| Crystal | Space group | Case | Functional | Remark | Result |
|---|---|---|---|---|---|
| amorphous In-Zn oxide (In:Zn = 1:3) | - | Zn atom (bonded to 4 O; 2.92 Å from the defect) at an O vacancy (charge +2; the missing O was bonded to 4 In; nearest metals In at 2.2 Å, In at 2.5 Å, In at 2.6 Å, In at 2.6 Å and Zn at 2.9 Å) | r²SCAN | such values missed their lab check; a learned potential made the glass; the sign means little, as η is near 1 | zinc-67 quadrupolar coupling C_Q -14.8 MHz; electric-field-gradient (EFG) asymmetry η 0.90 |
| RhScGe | #62 | r2SCAN structure, axes b < a < c | HSE06 | - | areal ballistic conductance for transport normal to the (111) plane 0.230 ×10¹⁵ S/m² |
| gaseous TiF(OH)2⁺ | - | singlet, cation of: fluorodihydroxotitanium | ωB97X-D3(BJ) | - | Hirshfeld charge q(Ti) 1.14 e; Hirshfeld charge q(F) -0.15 e; Hirshfeld charge on each OH ligand 0.00 e |
| amorphous WO3 with an OH density of 4.1 nm⁻², as a model of native W oxide | - | reaction SiMe3(NMe2) → SiMe3* + NMe2* (SiMe3(NMe2) = (dimethylamino)trimethylsilane), 1.46 nm² cell, gas at 10 Pa | transition-state theory on rev-vdW-DF2//r2SCAN+rVV10 | this method missed its lab check on sticking probabilities; one patch of a glass that a learned potential made; the product can fall back, so it assumes a further step that takes 1 s; with estimated vibrations | log10 of the net turnover frequency in s⁻¹ at 150 °C, neglecting competing reactions -5.2; log10 of the net turnover frequency in s⁻¹ at 250 °C, neglecting competing reactions -5.6; log10 of the net turnover frequency in s⁻¹ at 350 °C, neglecting competing reactions -7.0; log10 of the net turnover frequency in s⁻¹ at 450 °C, neglecting competing reactions -8.0 |
| a-Si3N4 with 4.3 NH2/nm² and 4.3 NH/nm² | - | reaction C3H7Cl2Si* + H2O → C3H8Cl2OSi + H* at a full inhibitor layer of trichloro(propyl)silane (bound by Si(nPr)Cl3 + H* → SiC3H7Cl2* + HCl; 2.6 per nm²), 1.16 nm² cell | HSE06-D3(BJ)//r2SCAN+rVV10 | r2SCAN+rVV10 missed its lab check on layers' densities and losses; a higher saddle may lie on the way; its edge-sharing tetrahedra may be unusually reactive; one patch of a glass that a learned potential made; the slab has a lower form | activation energy Ea referenced to the adsorbed state 1.22 eV; ΔETS (vs. separated reactants) 0.91 eV |
| monoclinic hafnia | #14 | Cu_i center, charge +3, atom: Cu with 4 O at 1.83 Å and 2 Hf at 2.58 Å, part of the defect | r²SCAN | - | QTAIM atomic charge of Cu in the ground state 1.13 e |
| substitutional tungsten on an titanium site in a-Ti42C17N41 | - | mean over sites | RPBE on r2SCAN geometries | not checked against measurements; a learned potential made the glass | site-substitution energy against elemental bulk W and Ti 2.24 eV |
| amorphous indium gallium zinc oxide with an atomic ratio of In:Ga:Zn = 1:1:2 | - | Ga atom (bonded to 4 O at 1.83 to 1.89 Å) (the higher in coupling of 2 such), defect-free, quenched sample 4 | r²SCAN | such values missed their lab check; a learned potential made the glass | gallium-71 quadrupolar coupling C_Q 13.5 MHz; electric-field-gradient (EFG) asymmetry η 0.69 |
| B20 CoSi(001) homojunction at an interfacial O coverage of 7.8 atoms nm⁻² | - | listed from the bottom up, close-packed rows parallel | r2SCAN + Landauer transport | this method missed its lab check on sharp joins of pure metals; an idealized interface; sensitive to the cell, as the crystal has few channels; a lower structure may exist | specific resistance 97.8 fΩ m²; mean reflection coefficient for electrons 86.5 %; Landauer G/A 0.008846 ×10¹⁵ S/m² |
| Ir(acac)3 adsorbed on Si-precovered Ir(111) (15.5 Si/nm²) | - | 1.61 nm² cell, acac: acetylacetonate | rev-vdW-DF2 | - | net Bader charge of the adsorbate 0.11 e; adsorption-induced work function change -0.79 eV; highest harmonic wavenumber of the adsorbate 3108 1/cm |
| exposed (100) plane of delta-phase ZnCl2 | - | reaction Zn* + Cl* + CH3OH(g) → Zn(OCH3)* + HCl(g) at a top Zn atom (originally bonded to 4 Cl), 1.82 nm² cell | r2SCAN+rVV10 | not checked against measurements | ligand uptake energy (negative = exothermic) 0.57 eV |
| bare W(110) surface | - | reaction MoCl5 → MoCl4* + Cl* at a full inhibitor layer of benzenethiol (bound by PhSH → C6H5* + S* + ½ H2; 2.0 per nm²), less one molecule per cell,, 1.48 nm² cell, gas at 10 Pa | transition-state theory on r2SCAN+rVV10 | not checked against measurements; from a constrained structure, not a true saddle; with estimated vibrations | log10 of the net turnover frequency in s⁻¹ at 250 °C, neglecting competing reactions 4.1; log10 of the net turnover frequency in s⁻¹ at 400 °C, neglecting competing reactions 4.1; log10 of the net turnover frequency in s⁻¹ at 550 °C, neglecting competing reactions 4.0 |
| amorphous indium gallium zinc oxide with an atomic ratio of In:Ga:Zn = 2:1:1 | - | O atom (bonded to 2 In, 1 Ga and 1 Zn; 3.38 Å from the defect) at interstitial H (charge -1; as a hydroxyl; nearest metals Ga at 2.3 Å, Zn at 2.5 Å, In at 2.7 Å, In at 2.8 Å and Zn at 2.8 Å) | HSE06 on r2SCAN geometries | such values missed their lab check; a learned potential made the glass; it may ionize in a larger cell; metals trap two of the electrons, and in HSE06 such forms are almost never as stable as charge +1; includes a lasting rearrangement of the glass | ¹⁷O QCC (C_Q) -3.54 MHz |
| nickel monoaluminide | #221 | Al_Ni–Ni_i complex, lowest such form found | RPBE + dilute-defect thermodynamics with r2SCAN vibrations | not checked against measurements | log10 of the equilibrium defect concentration per lattice site at 400 °C in the stoichiometric crystal -31.8; log10 of the equilibrium defect site fraction (per lattice site) at 400 °C, 0.2 at.% Al excess -29.3; log10 of the equilibrium defect site fraction (per lattice site) at 400 °C, 0.2 at.% Ni excess -33.1 |
| loss of one H atom from adsorbed CH3C(O)CC(CH2)O to the Mo(110) surface, leaving CH3C(O)CC(CH)O* and H* | - | - | r2SCAN+rVV10//rev-vdW-DF2 | not checked against measurements | reaction energy at infinite separation of the adsorbed species -0.36 eV |
| F_i in a-In-Ga-Zn-O (In:Ga:Zn = 1:3:2) | - | at a site where it rests at charge -1 as a fluoride ion, with F bonded to Zn at 2.04 Å, In at 2.22 Å, In at 2.23 Å, Fermi level at the conduction band minimum, against ½F2 | DD-PBE0 | a learned potential made the glass; not checked against measurements; one site in one model | formation energy in charge state -1 -4.03 eV |